Computed values

Compound, Space group, Case, Theory, Remark, Result, experimental value
monoclinic Nb2Te3, No. 11, "(010) slab, 3.6 Å film", r²SCAN, -, surface energy 0.57 J/m2, -
orthorhombic HfTi5In6, No. 71, "(001) slab, 12.6 Å film", optB88-vdW, -, calculated band gap 0.00 eV, -
TiIr8, I4/mmm, "(110) surface, 5.7 Å film", GGA-PBEsol, -, density of states within about 0.2 eV of the Fermi level 1.244 states/eV per atom, -
monoclinic ordered In0.625Ga0.375Se, No. 6, "neutral selenium vacancy (site 8 of 8), 32-atom cell, from the pure elements", HSE06+D3(BJ), doubtful: it includes the strain energy of another functional's geometry, formation energy 2.68 eV, -
orthorhombic GeSi2, No. 38, "neutral silicon vacancy (site 4 of 4), 36-atom cell, Ge-rich", MS1, doubtful: it includes the strain energy of another functional's geometry, formation energy 3.53 eV, -
monoclinic PdGeSe4, No. 10, "2D slab, 1 layer", r2SCAN+D3(BJ), -, ionization energy 5.80 eV, -
CoNi2Cu2Al5, P4mm, "Zn substituting for Cu (next to 8 Al, 5 Cu and 1 Ni), 1 in 8", r²SCAN, doubtful, net spin moment of the cell 3.156 μB, -
trigonal Sb4TeSe3Br4, No. 156, -, r²SCAN, -, mean electron effective mass 0.32 m_e, -
hexagonal HfMn5O6, No. 174, -, SOGGA11, not the ground state, density of states within about 0.4 eV of the Fermi level 0.397 states/eV per atom; spin polarisation near the Fermi level -57.37 %; largest spin moment on one atom 4.463 μB; energy of mixing from HfO and MnO in the P-62m structure -154.8 meV/atom, -
orthorhombic BaMg2Ga6, No. 71, "(100) slab, 8.6 Å film", r2SCAN+SOC, doubtful: it includes the strain energy of another functional's geometry, surface energy 0.81 J/m2, -
tetragonal MnGaGe, No. 129, "lead replacing germanium, 25% Pb", LDA, -, density of states within about 0.4 eV of the Fermi level 0.744 states/eV per atom; spin polarisation near the Fermi level -13.70 %; net spin moment of the cell 9.101 μB; largest spin moment on one atom 2.357 μB, -
tetragonal NbMnPt14, No. 123, "neutral platinum vacancy (site 5 of 5), 32-atom cell", r²SCAN, -, mean outward shift of the defect site's first shell of neighbours -0.060 Å; largest shift of a host atom 0.085 Å, -
monoclinic Pd4Au3Sn2, No. 12, "(010) slab, 6.2 Å film", HSE, -, calculated band gap 0.00 eV, -
monoclinic InGa3Al2N6, No. 5, "(100) slab, 9.6 Å film", HSE, -, mean distance to the nearest neighbour 1.883 Å; distance between the film's outermost nuclei 8.290 Å; shortest distance between two atoms 1.792 Å, -
FeB-type zirconium monosilicide, -, "(110) slab, 6.6 Å film", r²SCAN, -, calculated band gap 0.00 eV, "bulk ZrSi (B27, Pnma): band gap 0 eV (metallic, no gap)"
monoclinic SnGe7Si4, No. 6, -, HSE, doubtful: it includes the strain energy of another functional's geometry, formation energy 0.04 eV/atom, -